| crystal | space group | system | method | remark | specific surface energy [J/m^2] | lab value |
|---|---|---|---|---|---|---|
| Mn2AlB2 MAB phase | Cmmm | (100) surface, 8.7 Å film | PBE | - | 3.12 | - |
| IrCoCdSi | P4mm, tetragonal | (110)-oriented surface, t_film = 6.0 Å | PET-OMat-S (machine-learned potential) | - | 1.47 | - |
| dhcp cobalt | - | (0001)-oriented surface, t_film = 4.0 Å | MEAM (force field) | - | 2.07 | Co (phase not stated): mean surface energy = 1.95 J/m² (at melting point) |
| monoclinic technetium dioxide | - | (010)-oriented surface, t_film = 9.5 Å | PBEsol | - | 1.82 | - |
| CSi3 | R3m, rhombohedral | (11-20)-oriented surface, t_film = 5.0 Å | Tersoff (force field) | - | 1.07 | - |
| PdAu3 | C2/m, monoclinic | (100)-oriented surface, t_film = 9.4 Å | PBE | - | 0.91 | - |
| Nb2CO | P-6m2, hexagonal | (11-20)-oriented surface, t_film = 4.5 Å | PBE | - | 2.48 | - |
| In2AuSb3 | Imm2, orthorhombic | (010)-oriented surface, t_film = 7.0 Å | PBEsol | - | 0.53 | - |
| D022 zirconium trialuminide | I4/mmm, tetragonal | (100)-oriented surface, t_film = 7.9 Å | r2SCAN | doubtful: it includes the strain energy of another functional's geometry | 1.91 | - |
| HgCd2ZnO4 | P3m1, trigonal | (11-20)-oriented surface, t_film = 3.5 Å | PBEsol | - | 0.39 | - |
| rutile hafnia | - | (100)-oriented surface, t_film = 9.7 Å | PBE | - | 1.22 | - |
| niobium arsenide | I41md, tetragonal | (100)-oriented surface, t_film = 6.9 Å | PBEsol | - | 2.49 | - |
| ZrO2 | P42/nmc | (100) surface, 5.4 Å film | PBE | - | 1.57 | ZrO2 (tetragonal, P42/nmc): mean surface energy = 0.9 J/m² (nanostructure, surface enthalpy, nanocrystalline samples, area from XRD crystallite size, oxide melt solution calorimetry) |
| lead(II) sulfite | Pnma, orthorhombic | (001)-oriented surface, t_film = 10.2 Å | PBEsol | - | 0.26 | - |
| SrCaSi | Pnma, orthorhombic | (010)-oriented surface, t_film = 7.3 Å | PBE | doubtful: it includes the strain energy of another functional's geometry | 0.75 | - |
| gallium orthophosphate | I-4, tetragonal | (100)-oriented surface, t_film = 4.9 Å | PW91 | doubtful: it includes the strain energy of another functional's geometry | 0.85 | - |